C40 MoSi2, Cl_i by DD-RSH-CAM -> r_min(Cl–Si), charge state q = +1 2.13 Å, r_min(Cl–Si), charge state q = -1 2.07 Å
Si2ON2 in Cmc2_1, Cl_O by DD-RSH-CAM -> r_min(Cl–Si), charge state q = +1 2.17 Å, off-center displacement of Cl (charge state +1) 0.63 Å, r_min(Cl–Si), charge state q = -1 2.45 Å, off-center displacement of Cl (charge state -1) 1.92 Å
diamond cubic Si in Fd-3m, Cl on Si's site by r²SCAN -> r_min(Cl–Si), charge state q = 0 2.34 Å, off-center displacement of Cl (charge state 0) 0.60 Å